Calculated properties

At the DFT-LDA level, monoclinic Ba$_{4}$ClI$_{7}$ (#6) shows a calculated band gap of 2.88 eV.

At the GGA-PBE level, cubic GeHfO$_{4}$ (#216) shows a calculated band gap of 4.48 eV.

At the GGA-PBE level, a thin film exposing the (110) face of AlAu$_{2}$ (thickness ≈ 9 Å, Be substituted for the outermost Al) shows a calculated band gap of 0.00 eV.

According to PBE0@PBE, monoclinic Ge$_{2}$STe (#8) has a calculated band gap of 1.23 eV.